Simulation summary

triclinic C12H14ClNO2S [P-1] by r2SCAN+rVV10 -> formation energy -0.2 eV per atom
orthorhombic Sr2AlGe3 [Fmmm] by r²SCAN -> formation energy -0.5 eV per atom
monoclinic Mg3Au3Ga2 [C2/m] by r²SCAN -> formation energy -0.4 eV per atom
monoclinic PbZnCo2F8 [P2/m] by r2SCAN+U -> formation energy -2.4 eV per atom
CdWF6 [C2/m] by r2SCAN+U+rVV10 -> formation energy -2.6 eV per atom
tetragonal MgV2Rh9 [P4/mmm] by r²SCAN -> formation energy -0.4 eV per atom
monoclinic CsGaHP3O10 [P2/c] by r²SCAN -> formation energy -2.3 eV per atom
triclinic Zr3MoMn8 [P1] by r²SCAN -> formation energy -0.1 eV per atom
hexagonal YNi4Zn [P-6m2] by r²SCAN -> formation energy -0.3 eV per atom
monoclinic CeAgVO5 [C2/c] by r²SCAN -> formation energy -2.5 eV per atom
orthorhombic Mn3Co2RhAs3 [Amm2] by r²SCAN -> formation energy -0.4 eV per atom
hexagonal Sc10Bi3Sb3 [P-62m] by r²SCAN -> formation energy -0.8 eV per atom